r²SCAN+rVV10 predicts that FePtSe$_4$ (space group C2/m) has an electronic density of states N(E$_F$) with SO coupling of 0.33 per eV per atom.
DFT (r2SCAN) gives TaRuAu (space group I4mm) an electronic density of states N(E$_F$) with SO coupling of 0.08 per eV per atom.